According to PBE, VTi2ZrN4 (P2/m) has a DOS within ~0.2 eV of E$_F$ of 0.398 states/eV per atom, a spin polarization around the Fermi energy of -4.31 % and a largest local spin magnetic moment μ$_{spin}$ of 1.331 μB. According to PBEsol, Ag5 V4 (#139) (at the lattice parameters of V$_4$Zn$_5$) has a DOS within ~0.2 eV of E$_F$ of 0.725 states/eV per atom. According to r2SCAN, C4 Nb1 Ta2 W1 (#160) has a DOS within ~0.2 eV of E$_F$ of 0.332 states/eV per atom. According to rev-vdW-DF2, Al1 Si1 (#65) (at the lattice parameters of GeAl) has a DOS within ~0.2 eV of E$_F$ of 0.464 states/eV per atom and an average band velocity magnitude at E$_F$ of 13.54 10⁵ m/s. According to PBE, δ-TaNi$_3$ (uniaxial [001] strain of +0.5%) has a DOS within ~0.2 eV of E$_F$ of 0.629 states/eV per atom, a strain energy per atom of 0.212 meV atom⁻¹ and a longitudinal stress in uniaxial tension (+) or compression (−) of 1.254 GPa. At the LDA level, N5 Ti4 V1 (#166) ((11$\bar{2}$0) biaxial strain, ε = +2.25%) shows a DOS within ~0.2 eV of E$_F$ of 0.495 states/eV per atom. At the r²SCAN+D3(BJ) level, Al1 Ga1 Sb3 Tl1 (#156) (remark: doubtful) shows a DOS within ~0.2 eV of E$_F$ of 0.018 states/eV per atom. At the LDA level, SiIn (I-4m2) shows a DOS within ~0.2 eV of E$_F$ of 0.471 states/eV per atom and an average band velocity magnitude at E$_F$ of 10.47 10⁵ m/s. At the PBE+D3(BJ) level, Al1 Cl2 Pd3 Zr2 (#119) shows a DOS within ~0.2 eV of E$_F$ of 0.517 states/eV per atom. According to r2SCAN, In2NSb (P3m1) (remark: doubtful) has a DOS within ~0.2 eV of E$_F$ of 0.232 states/eV per atom and an average band velocity magnitude at E$_F$ of 8.845 10⁵ m/s. According to r2SCAN, ordered Sn$_{0.4}$Ge$_{0.6}$ (#8) ((001) biaxial strain, ε = +0.75%) has a DOS within ~0.2 eV of E$_F$ of 0.024 states/eV per atom, a strain energy per atom of 0.918 meV atom⁻¹ and an average in-plane stress (tensile positive) of 0.833 GPa. According to TPSS, ordered Hf$_{0.4}$Ti$_{0.6}$N (#166) (uniaxial [0001] strain of +2%) has a DOS within ~0.2 eV of E$_F$ of 0.390 states/eV per atom. According to PBE, CuZnO2 (Cm) has a DOS within ~0.2 eV of E$_F$ of 0.764 states/eV per atom and a spin polarization around the Fermi energy of -28.75 %. According to PBE, Ag2 Al3 Co1 (#156) (uniaxial [1$\bar{1}$00] strain of -1%) has a DOS within ~0.2 eV of E$_F$ of 0.526 states/eV per atom, a spin polarization around the Fermi energy of -17.33 %, a largest local spin magnetic moment μ$_{spin}$ of 0.541 μB, a strain energy per atom of 0.367 meV atom⁻¹ and a longitudinal stress in uniaxial tension (+) or compression (−) of -0.779 GPa. According to PBE, Mg7 Ta1 (#225) (uniaxial [001] strain of +2%) (remark: doubtful) has a DOS within ~0.2 eV of E$_F$ of 0.403 states/eV per atom. At the r2SCAN level, N5 Nb2 Ti3 (#71) shows a DOS within ~0.2 eV of E$_F$ of 0.447 states/eV per atom. At the PBEsol level, δ′-Ti2N (I41/amd) (-1.6% biaxial strain in the (001) plane) shows a DOS within ~0.2 eV of E$_F$ of 0.386 states/eV per atom, a strain energy per atom of 10.30 meV atom⁻¹ and an average in-plane stress (tensile positive) of -8.632 GPa. According to r²SCAN+SOC, Te3 Zr2 (#148) has a DOS within ~0.2 eV of E$_F$ of 0.422 states/eV per atom. According to optB88-vdW, a sheet of CoCrS2I2 has a DOS within ~0.2 eV of E$_F$ of 0.313 states/eV per atom, a spin polarization around the Fermi energy of 30.00 % and a largest local spin magnetic moment μ$_{spin}$ of 2.958 μB. According to PBE, copper indium oxide (CuInO$_2$) (#160) (uniaxial [11$\bar{2}$0] strain of -1.5%) has a DOS within ~0.2 eV of E$_F$ of 0.369 states/eV per atom, an average band velocity magnitude at E$_F$ of 1.660 10⁵ m/s, a strain energy per atom of -0.145 meV atom⁻¹ and a longitudinal stress in uniaxial tension (+) or compression (−) of -0.291 GPa. At the r2SCAN level, HfPtSi2 (Pmc21) (-3.6% biaxial strain in the (010) plane) shows a DOS within ~0.2 eV of E$_F$ of 0.429 states/eV per atom, a strain energy per atom of 22.64 meV atom⁻¹ and an average in-plane stress (tensile positive) of -6.391 GPa. At the PBE level, Ag6 Al1 Bi1 (#25) shows a DOS within ~0.2 eV of E$_F$ of 0.284 states/eV per atom. At the PBEsol level, ZrReS4 (P-6m2) shows a DOS within ~0.2 eV of E$_F$ of 0.575 states/eV per atom and a largest local spin magnetic moment μ$_{spin}$ of 0.000 μB. According to revPBE, Al1 Co1 Pt1 Ti1 (#47) has a DOS within ~0.2 eV of E$_F$ of 0.661 states/eV per atom, an average band velocity magnitude at E$_F$ of 3.153 10⁵ m/s, a spin polarization around the Fermi energy of 32.56 % and a largest local spin magnetic moment μ$_{spin}$ of 1.159 μB.